Computed values

- polar orthorhombic HfO₂ (space group Pca2₁), complex formed by a F substitutional on O and a Zr substitutional on Hf, lowest-energy configuration for each charge state: r2SCAN meta-GGA (remark: not checked against measurements) relaxation volume in charge state 0 3.6 Å3
- sapphire (Al₂O₃), complex formed by a Mg substitutional on Al and a Zn substitutional on Al, lowest-energy configuration for each charge state: DD-r²SCAN (remark: not checked against measurements) relaxation volume in charge state +1 with the Fermi level at the valence band maximum 11.9 Å3, relaxation volume ΔV_rel of the +1 charge state, Fermi energy at the conduction band edge 19.9 Å3
- 4H-SiC (space group P6₃mc), interstitial Cr, in the lowest-lying minimum on its diffusion path: HSE06 hybrid DFT (remark: not checked against measurements) relaxation volume in charge state +1 with the Fermi level at the valence band maximum 7.8 Å3, relaxation volume ΔV_rel of the +1 charge state, Fermi energy at the conduction band edge 8.1 Å3
- anatase (TiO₂), interstitial Au, in the lowest-lying minimum on its diffusion path: r2SCAN meta-GGA (remark: not checked against measurements) relaxation volume in charge state +3 with the Fermi level at the valence band maximum 15.1 Å3, relaxation volume ΔV_rel of the +3 charge state, Fermi energy at the conduction band edge 13.5 Å3
- β-Ga₂O₃ (space group C2/m), complex formed by a Be substitutional on Ga and a Ge substitutional on Ga, lowest-energy configuration for each charge state: r2SCAN meta-GGA (remark: not checked against measurements) relaxation volume in charge state 0 -8.6 Å3, rate of change of formation energy with (001) in-plane biaxial tensile strain at charge 0 119 meV/%, strain derivative of the defect formation energy under uniaxial tension along [100], charge state 0 8 meV/%
- hexagonal La2O3 (space group P-3m1), Al on La's site next to N on O's site, in its lowest form at each charge: DD-r²SCAN (remark: not checked against measurements) relaxation volume in charge state +2 with the Fermi level at the valence band maximum -0.8 Å3, relaxation volume ΔV_rel of the +2 charge state, Fermi energy at the conduction band edge 0.2 Å3
- c-BAs, Ni substitutional on B, lowest-energy configuration for each charge state: HSE06 hybrid DFT (remark: not checked against measurements) relaxation volume in charge state -2 with the Fermi level at the valence band maximum 10.8 Å3, relaxation volume ΔV_rel of the -2 charge state, Fermi energy at the conduction band edge 12.9 Å3, biaxial strain coefficient of the formation energy ((001) plane, tensile strain positive) in charge state -2, Fermi energy at the valence-band maximum -149 meV/%, strain sensitivity of the defect formation energy under [110] uniaxial tensile stress, signed minimum over orientations (q = -2, Fermi level at VBM) -95 meV/%, upper limit over orientations of the formation energy vs. tensile strain slope, uniaxial stress along [110], charge -2, Fermi energy at the valence band edge -51 meV/%
- zinc-blende GaAs (space group F-43m), As on Ga's site next to Cu on Ga's site, in its lowest form at each charge: r2SCAN meta-GGA relaxation volume in charge state +1 with the Fermi level at the valence band maximum -0.7 Å3, relaxation volume ΔV_rel of the +1 charge state, Fermi energy at the conduction band edge 17.0 Å3, biaxial strain coefficient of the defect formation energy ((001) plane, tensile positive), lowest value over all orientations, charge state +1, Fermi energy at the valence-band edge -11 meV/%, (dE_f/dε_∥)_max over orientations, (001) biaxial strain, tension positive, q = +1, E_F = E_VBM 34 meV/%, strain sensitivity of the defect formation energy under [110] uniaxial tensile stress, signed minimum over orientations (q = +1, Fermi level at VBM) -16 meV/%, upper limit over orientations of the formation energy vs. tensile strain slope, uniaxial stress along [110], charge +1, Fermi energy at the valence band edge 50 meV/%
- wurtzite AlN (space group P63mc), Hf on Al's site next to interstitial N, in its lowest form at each charge: HSE06 hybrid DFT (remark: not checked against measurements) relaxation volume in charge state 0 17.0 Å3, rate of change of formation energy with (001) in-plane biaxial tensile strain at charge 0 -500 meV/%, dE_f/dε for uniaxial stress ∥ [100] (ε > 0 in tension, q = 0, min. over orientations) -182 meV/%, highest slope of formation energy vs. tensile strain among defect orientations, uniaxial stress along [100], charge 0 -175 meV/%
- CuAu-type In₀.₅Ga₀.₅As, complex formed by a Zn substitutional on Ga and an As vacancy defect, atomically ordered alloy, global-minimum geometry for each charge state q: HSE06 hybrid DFT (remark: not checked against measurements) relaxation volume in charge state +2 with the Fermi level at the valence band maximum 24.1 Å3, relaxation volume ΔV_rel of the +2 charge state, Fermi energy at the conduction band edge 57.4 Å3, biaxial strain coefficient of the formation energy ((001) plane, tensile strain positive) in charge state +2, Fermi energy at the valence-band maximum -176 meV/%, strain coefficient of the formation energy (tension positive) for uniaxial loading along [100] of the tetragonal cell with free lateral relaxation, most negative or least positive over orientations, charge +2, Fermi level at E_V -112 meV/%, max. dE_f/dε over orientations (uniaxial stress ∥ [100], tetragonal cell, tensile ε > 0, q = +2, E_F = E_VBM) -60 meV/%
- cubic diamond (C), substitutional Zr, lowest-energy configuration for each charge state: r2SCAN meta-GGA relaxation volume in charge state 0 16.3 Å3, rate of change of formation energy with (001) in-plane biaxial tensile strain at charge 0 -820 meV/%, dE_f/dε for uniaxial stress ∥ [110] (ε > 0 in tension, q = 0, min. over orientations) -522 meV/%, highest slope of formation energy vs. tensile strain among defect orientations, uniaxial stress along [110], charge 0 -287 meV/%
- Ni2Al3 (space group P-3m1), Cl trapped at a vacancy of Al, the lowest of the inequivalent Al sites, Cl next to 3 Al and 1 Ni, host Ni displaced off the lattice sites: r2SCAN meta-GGA (remark: rough, from a coarse k-mesh) V_rel 5.2 Å3
- Si, complex formed by substitutional Te and substitutional Te, lowest-energy configuration for each charge state: r2SCAN meta-GGA relaxation volume in charge state +1 with the Fermi level at the valence band maximum 25.2 Å3, relaxation volume ΔV_rel of the +1 charge state, Fermi energy at the conduction band edge 22.4 Å3, biaxial strain coefficient of the formation energy ((001) plane, tensile strain positive) in charge state +1, Fermi energy at the valence-band maximum -193 meV/%, strain sensitivity of the defect formation energy under [110] uniaxial tensile stress, signed minimum over orientations (q = +1, Fermi level at VBM) -106 meV/%, upper limit over orientations of the formation energy vs. tensile strain slope, uniaxial stress along [110], charge +1, Fermi energy at the valence band edge -75 meV/%
- α-quartz SiO₂, complex formed by a Mg substitutional on Si and a Sn substitutional on Si, lowest-energy configuration for each charge state: r2SCAN meta-GGA (remark: not checked against measurements) relaxation volume in charge state -2 with the Fermi level at the valence band maximum 26.4 Å3, relaxation volume ΔV_rel of the -2 charge state, Fermi energy at the conduction band edge -3.4 Å3, biaxial strain coefficient of the formation energy ((001) plane, tensile strain positive) in charge state -2, Fermi energy at the valence-band maximum -138 meV/%, strain sensitivity of the defect formation energy under [100] uniaxial tensile stress, signed minimum over orientations (q = -2, Fermi level at VBM) -93 meV/%, upper limit over orientations of the formation energy vs. tensile strain slope, uniaxial stress along [100], charge -2, Fermi energy at the valence band edge -39 meV/%
- hafnon (HfSiO₄), interstitial Zr, in the lowest-lying minimum on its diffusion path: DFT (PBEsol) (remark: not checked against measurements) relaxation volume in charge state +2 with the Fermi level at the valence band maximum 14.8 Å3, relaxation volume ΔV_rel of the +2 charge state, Fermi energy at the conduction band edge 22.1 Å3
- Al₃Sc (space group Pm-3m), ruthenium on a scandium site at a coherent twin boundary (CTB) on (111), mirror twin: r²SCAN (VASP) V_rel (far from the fault) -7.9 Å3
- rutile GeO₂, Nb substitutional on Ge, lowest-energy configuration for each charge state: HSE06 hybrid DFT (remark: not checked against measurements) relaxation volume in charge state +1 with the Fermi level at the valence band maximum 7.2 Å3, relaxation volume ΔV_rel of the +1 charge state, Fermi energy at the conduction band edge 15.7 Å3, biaxial strain coefficient of the formation energy ((001) plane, tensile strain positive) in charge state +1, Fermi energy at the valence-band maximum -119 meV/%, dE^f/dε under [100] uniaxial tension, charge state +1, E_F = E_V -33 meV/%
- Mo₃Al (space group Pm-3n), bound Ar–vacancy pair, with the vacancy on the Mo site,, 6 Mo and 4 Al around the argon atom: r2SCAN meta-GGA (remark: rough, from a coarse k-mesh) V_rel 7.3 Å3
- ordered Hf₀.₅Zr₀.₅O₂ (space group Pc), complex formed by a N substitutional on O and an Y substitutional on Hf, atomically ordered alloy, global-minimum geometry for each charge state q: HSE06 hybrid DFT (remark: not checked against measurements) relaxation volume in charge state +2 with the Fermi level at the valence band maximum 12.0 Å3, relaxation volume ΔV_rel of the +2 charge state, Fermi energy at the conduction band edge 15.5 Å3, biaxial strain coefficient of the formation energy ((001) plane, tensile strain positive) in charge state +2, Fermi energy at the valence-band maximum -259 meV/%, dE^f/dε under [100] uniaxial tension, charge state +2, E_F = E_V -59 meV/%
- Ni, complex formed by substitutional vanadium and a single vacancy, in the lowest-lying minimum on its diffusion path: RPBE (remark: this method missed its lab check) V_rel -2.9 Å3
- m-ZrO₂, complex formed by a Cl substitutional on O and a Ta substitutional on Zr, lowest-energy configuration for each charge state: HSE06 hybrid DFT (remark: not checked against measurements) relaxation volume in charge state -2 with the Fermi level at the valence band maximum 8.8 Å3, relaxation volume ΔV_rel of the -2 charge state, Fermi energy at the conduction band edge 10.0 Å3, biaxial strain coefficient of the formation energy ((001) plane, tensile strain positive) in charge state -2, Fermi energy at the valence-band maximum -402 meV/%, dE^f/dε under [100] uniaxial tension, charge state -2, E_F = E_V -150 meV/%
- GaN, complex formed by a S substitutional on N and interstitial H, lowest-energy configuration for each charge state: HSE06 hybrid DFT (remark: the pair may not be bound; not checked against measurements) relaxation volume in charge state +2 with the Fermi level at the valence band maximum 17.4 Å3, relaxation volume ΔV_rel of the +2 charge state, Fermi energy at the conduction band edge 29.6 Å3, biaxial strain coefficient of the formation energy ((001) plane, tensile strain positive) in charge state +2, Fermi energy at the valence-band maximum -351 meV/%, strain sensitivity of the defect formation energy under [100] uniaxial tensile stress, signed minimum over orientations (q = +2, Fermi level at VBM) -151 meV/%, upper limit over orientations of the formation energy vs. tensile strain slope, uniaxial stress along [100], charge +2, Fermi energy at the valence band edge -101 meV/%
- cassiterite (SnO₂), complex formed by a Nb substitutional on Sn and a Sn vacancy defect, in the lowest-lying minimum on its diffusion path: HSE06 hybrid DFT (remark: not checked against measurements) relaxation volume in charge state -3 with the Fermi level at the valence band maximum 8.1 Å3, relaxation volume ΔV_rel of the -3 charge state, Fermi energy at the conduction band edge -18.3 Å3
- CaF2 (space group Fm-3m), interstitial Ag, in the lowest form on its migration path: HSE06 hybrid DFT (remark: not checked against measurements) relaxation volume in charge state 0 26.4 Å3
- AuAl2 (space group Fm-3m), B migration by the interstitial mechanism, at rest B takes a site of Au and pushes that atom out, at the highest saddle for diffusion in three dimensions, B next to 6 Al and 2 Au: r2SCAN meta-GGA (remark: rough, from a coarse k-mesh) V_rel 2.3 Å3
- Al₃Zr (space group Pm-3m), complex formed by interstitial N and a Zr vacancy defect: r2SCAN meta-GGA defect relaxation volume (216-site supercell) -4.4 Å3, separation between the defect atom and its nearest Al neighbour 1.95 angstrom, N defect to vacant-site-center distance 1.89 angstrom, Bader net charge of the nitrogen atom forming the defect -2.71 e
- Ge, substitutional Nb, lowest-energy configuration for each charge state: DD-r²SCAN relaxation volume in charge state -1 with the Fermi level at the valence band maximum 10.7 Å3, relaxation volume ΔV_rel of the -1 charge state, Fermi energy at the conduction band edge 2.9 Å3, biaxial strain coefficient of the formation energy ((001) plane, tensile strain positive) in charge state -1, Fermi energy at the valence-band maximum -64 meV/%, dE^f/dε under [110] uniaxial tension, charge state -1, E_F = E_V -31 meV/%
- Ti₅Si₃ (space group P6₃/mcm), C on Si's site near Si on Ti's site, single substitution at one Ti site, Wyckoff 4d: r2SCAN meta-GGA (remark: probably only metastable against splitting into two defects) defect relaxation volume (192-site supercell) -13.4 Å3, separation between the defect atom and its nearest Ti neighbour 2.13 angstrom
- cuprite Cu₂O, complex formed by a Cl substitutional on O and an O vacancy defect, lowest-energy configuration for each charge state: HSE06 hybrid DFT (remark: not checked against measurements) relaxation volume in charge state 0 -7.3 Å3
- bixbyite Y₂O₃, complex formed by a Si substitutional on Y and an O self-interstitial, lowest-energy configuration for each charge state: HSE06 hybrid DFT (remark: not checked against measurements) relaxation volume in charge state +1 with the Fermi level at the valence band maximum -3.1 Å3, relaxation volume ΔV_rel of the +1 charge state, Fermi energy at the conduction band edge 1.6 Å3, biaxial strain coefficient of the defect formation energy ((001) plane, tensile positive), lowest value over all orientations, charge state +1, Fermi energy at the valence-band edge 18 meV/%, (dE_f/dε_∥)_max over orientations, (001) biaxial strain, tension positive, q = +1, E_F = E_VBM 40 meV/%, strain sensitivity of the defect formation energy under [110] uniaxial tensile stress, signed minimum over orientations (q = +1, Fermi level at VBM) -33 meV/%, upper limit over orientations of the formation energy vs. tensile strain slope, uniaxial stress along [110], charge +1, Fermi energy at the valence band edge 57 meV/%
- rhombohedral LaAlO₃ (space group R-3c), complex formed by a Sr substitutional on La and interstitial H, lowest-energy configuration for each charge state: DD-r²SCAN (remark: rough, as the host's stress is far from linear; the pair may not be bound; not checked against measurements) relaxation volume in charge state -2 with the Fermi level at the valence band maximum 6.8 Å3, relaxation volume ΔV_rel of the -2 charge state, Fermi energy at the conduction band edge 9.4 Å3, biaxial strain coefficient of the formation energy ((001) plane, tensile strain positive) in charge state -2, Fermi energy at the valence-band maximum -62 meV/%, strain sensitivity of the defect formation energy under [100] uniaxial tensile stress, signed minimum over orientations (q = -2, Fermi level at VBM) -140 meV/%, upper limit over orientations of the formation energy vs. tensile strain slope, uniaxial stress along [100], charge -2, Fermi energy at the valence band edge 64 meV/%
- Ta₄N₅ (space group I4/m), interstitial C, minimum-energy C site, 1 N in the coordination shell, with N dislodged from host lattice sites: r2SCAN meta-GGA (remark: rough, from a coarse k-mesh) V_rel 5.6 Å3